Task: estimate the DD-RSH-CAM result for a N-for-O substitution in YAG (Y3Al5O12) (Ia-3d) (remark: this method missed its lab check on levels).
Answer: zero-phonon line for hole capture in charge state -1 4.08 eV, reorganization energy for hole capture by the q = -1 defect 1.31 eV, average phonon energy for hole capture in charge state -1 71 meV, Huang–Rhys factor (lower bound) for hole capture in the -1 charge state 18.6, classical activation energy for non-radiative capture of a hole by the defect with charge -1 1.46 eV and vertical emission energy for radiative hole capture by the -1 state 2.77 eV

Task: estimate the DD-RSH-CAM result for a Pb-for-C substitution in zinc-blende SiC.
Answer: zero-phonon line for hole capture in charge state 0 1.28 eV, reorganization energy for hole capture by the q = 0 defect 0.36 eV, average phonon energy for hole capture in charge state 0 78 meV, Huang–Rhys factor (lower bound) for hole capture in the 0 charge state 4.5, classical activation energy for non-radiative capture of a hole by the defect with charge 0 0.60 eV and vertical emission energy for radiative hole capture by the 0 state 0.92 eV

Task: estimate the DD-RSH-CAM result for Au in an interstitial position in Si2ON2 (Cmc21) (remark: a lower state may be missing; the carriers may be the host's own; this method missed its lab check on levels).
Answer: zero-phonon line for hole capture in charge state 0 4.81 eV, reorganization energy for hole capture by the q = 0 defect 1.05 eV, average phonon energy for hole capture in charge state 0 71 meV, Huang–Rhys factor (lower bound) for hole capture in the 0 charge state 14.7, classical activation energy for non-radiative capture of a hole by the defect with charge 0 3.38 eV and vertical emission energy for radiative hole capture by the 0 state 3.76 eV

Task: estimate the r2SCAN with HSE06 band edges result for Cr in an interstitial position in MgO (Fm-3m) (remark: a lower state may be missing; an unsure finite-size correction).
Answer: zero-phonon line for electron capture in charge state +3 3.47 eV, Franck-Condon shift d_FC for capture of an electron by a center of charge +3 1.83 eV, ⟨ħω⟩ (e⁻ capture, initial q = +3) 70 meV, lower bound on the HR factor for electron capture at charge +3 26.3, classical nonradiative multiphonon (NMP) barrier for electron capture in charge state +3 0.36 eV and photoluminescence linewidth at 300 K for recombination of a conduction-band electron with the defect in charge state +3 0.90 eV

Task: estimate the r2SCAN with HSE06 band edges result for an Ag-for-Ti substitution in anatase TiO2 (I41/amd).
Answer: zero-phonon line for hole capture in charge state -2 2.00 eV, reorganization energy for hole capture by the q = -2 defect 0.81 eV, average phonon energy for hole capture in charge state -2 46 meV, Huang–Rhys factor (lower bound) for hole capture in the -2 charge state 17.4, classical activation energy for non-radiative capture of a hole by the defect with charge -2 0.44 eV and emission FWHM at 300 K for hole capture in charge state -2 0.54 eV

Q: What does DD-RSH-CAM give for a Nb-for-Hf substitution in ferroelectric orthorhombic HfO2 (remark: this method missed its lab check on levels)?
A: The zero-phonon line for hole capture in charge state 0 is 4.41 eV, the reorganization energy for hole capture by the q = 0 defect is 1.04 eV, the average phonon energy for hole capture in charge state 0 is 76 meV, the Huang–Rhys factor (lower bound) for hole capture in the 0 charge state is 13.7, the classical activation energy for non-radiative capture of a hole by the defect with charge 0 is 2.72 eV and the vertical emission energy for radiative hole capture by the 0 state is 3.37 eV.

Task: estimate the r2SCAN with HSE06 band edges result for an Ir-for-Zn substitution in ZnInGaO4 (R3m) (remark: an unsure finite-size correction).
Answer: zero-phonon line for electron capture in charge state +3 1.69 eV, Franck-Condon shift d_FC for capture of an electron by a center of charge +3 1.00 eV, ⟨ħω⟩ (e⁻ capture, initial q = +3) 64 meV, lower bound on the HR factor for electron capture at charge +3 15.7, classical nonradiative multiphonon (NMP) barrier for electron capture in charge state +3 0.12 eV and photoluminescence linewidth at 300 K for recombination of a conduction-band electron with the defect in charge state +3 0.65 eV

Q: What does DD-RSH-CAM give for Ni on Sr's site in cubic SrTiO3 (Pm-3m) (remark: this method missed its lab check on levels)?
A: The zero-phonon line for electron capture in charge state +1 is 3.25 eV, the Franck-Condon shift d_FC for capture of an electron by a center of charge +1 is 1.18 eV, the ⟨ħω⟩ (e⁻ capture, initial q = +1) is 69 meV, the classical nonradiative multiphonon (NMP) barrier for electron capture in charge state +1 is 0.90 eV, the vertical emission energy for radiative electron capture by the +1 state is 2.07 eV and the photoluminescence linewidth at 300 K for recombination of a conduction-band electron with the defect in charge state +1 is 0.72 eV.

Task: estimate the r2SCAN with HSE06 band edges result for a Se-for-O substitution in bixbyite In2O3 (Ia-3).
Answer: zero-phonon line for hole capture in charge state 0 1.49 eV, reorganization energy for hole capture by the q = 0 defect 0.70 eV, average phonon energy for hole capture in charge state 0 37 meV, Huang–Rhys factor (lower bound) for hole capture in the 0 charge state 18.7, classical activation energy for non-radiative capture of a hole by the defect with charge 0 0.23 eV and emission FWHM at 300 K for hole capture in charge state 0 0.48 eV

Q: What does DD-RSH-CAM give for a W-for-Zr substitution in Pb2ZrTiO6 (R3m)?
A: The zero-phonon line for hole capture in charge state +1 is 3.15 eV, the reorganization energy for hole capture by the q = +1 defect is 1.12 eV, the average phonon energy for hole capture in charge state +1 is 76 meV, the classical activation energy for non-radiative capture of a hole by the defect with charge +1 is 0.92 eV, the vertical emission energy for radiative hole capture by the +1 state is 2.03 eV and the emission FWHM at 300 K for hole capture in charge state +1 is 0.72 eV.

Q: What does r2SCAN with HSE06 band edges give for a Co-for-Cu substitution in Cu2O (Pn-3m) (remark: this method missed its lab check on levels)?
A: The zero-phonon line for electron capture in charge state +1 is 1.24 eV, the Franck-Condon shift d_FC for capture of an electron by a center of charge +1 is 0.06 eV and the photoluminescence linewidth at 300 K for recombination of a conduction-band electron with the defect in charge state +1 is 0.13 eV.

Q: What does hybrid DFT (HSE06) give for In on Ba's site in tetragonal BaTiO3 (P4mm) (remark: the perfect host is probably unstable at 0 K; this method missed its lab check on levels)?
A: The zero-phonon line for hole capture in charge state 0 is 2.48 eV, the reorganization energy for hole capture by the q = 0 defect is 0.98 eV, the average phonon energy for hole capture in charge state 0 is 54 meV, the Huang–Rhys factor (lower bound) for hole capture in the 0 charge state is 18.1, the classical activation energy for non-radiative capture of a hole by the defect with charge 0 is 0.57 eV and the vertical emission energy for radiative hole capture by the 0 state is 1.50 eV.

Task: estimate the hybrid DFT (HSE06) result for H in an interstitial position in 2H-MoSe2 (remark: not checked against measurements).
Answer: zero-phonon line for hole capture in charge state 0 0.92 eV, reorganization energy for hole capture by the q = 0 defect 0.38 eV, average phonon energy for hole capture in charge state 0 42 meV, Huang–Rhys factor (lower bound) for hole capture in the 0 charge state 9.0, classical activation energy for non-radiative capture of a hole by the defect with charge 0 0.20 eV and vertical emission energy for radiative hole capture by the 0 state 0.55 eV

Q: What does hybrid DFT (HSE06) give for a N-for-Se substitution in GeAsSe (Pnna) (remark: not checked against measurements)?
A: The zero-phonon line for electron capture in charge state 0 is 1.49 eV, the Franck-Condon shift d_FC for capture of an electron by a center of charge 0 is 0.38 eV, the ⟨ħω⟩ (e⁻ capture, initial q = 0) is 35 meV, the lower bound on the HR factor for electron capture at charge 0 is 10.7, the classical nonradiative multiphonon (NMP) barrier for electron capture in charge state 0 is 0.83 eV and the vertical emission energy for radiative electron capture by the 0 state is 1.12 eV.

Q: What does r2SCAN with HSE06 band edges give for interstitial Cl in WO3 (P21/c) (remark: a lower state may be missing)?
A: The zero-phonon line for hole capture in charge state -1 is 2.08 eV, the reorganization energy for hole capture by the q = -1 defect is 0.97 eV, the average phonon energy for hole capture in charge state -1 is 42 meV, the Huang–Rhys factor (lower bound) for hole capture in the -1 charge state is 23.0, the classical activation energy for non-radiative capture of a hole by the defect with charge -1 is 0.31 eV and the emission FWHM at 300 K for hole capture in charge state -1 is 0.58 eV.

Task: estimate the r2SCAN with HSE06 band edges result for a P-for-O substitution in HfZrO4 (P21) (chemically ordered alloy, host site 2a with 2 Zr/1 Hf/1 O coordination, d_avg = 2.21 Å) (remark: this method missed its lab check on levels).
Answer: zero-phonon line for hole capture in charge state -1 3.12 eV, reorganization energy for hole capture by the q = -1 defect 0.88 eV, average phonon energy for hole capture in charge state -1 58 meV, Huang–Rhys factor (lower bound) for hole capture in the -1 charge state 15.2, classical activation energy for non-radiative capture of a hole by the defect with charge -1 1.41 eV and emission FWHM at 300 K for hole capture in charge state -1 0.59 eV